formula & symmetry & system & functional & remark & electron affinity (EA) [eV] \\
\hline
MgWO4 & C2/c & sheet, 2 layers & vdW-DF-cx & - & 4.25 \\
(101̄0)-oriented Pb₄S₂SeTe surface & #166 & 6.2 Å slab & AM05 & - & 4.03 \\
(0 0 1)-oriented Ge₂Si₃ surface & #15 & 9.3 Å layer with hydrogen surface passivation & r2SCAN meta-GGA & - & 3.37 \\
(112̄0)-oriented hexagonal perovskite cesium vanadium trichloride surface & - & 10.8 Å slab & HSE06 hybrid DFT & not the ground state & 1.95 \\
(112̄0)-oriented InAl₂NAs₂ surface & #156 & 3.9 Å slab & DFT (PBEsol) & - & 3.69 \\
InGa₃Se₃S & - & 2D sheet & r2SCAN+rVV10 & - & 3.93 \\
Ag2CuPS4 & I-4 & (100) surface, 13.8 Å film & HSE03 & - & 3.90 \\
UO₂F₂ (uranyl fluoride) & #166 & 2D sheet, 4 layers thick & HSE06+D3(BJ) & - & 5.26 \\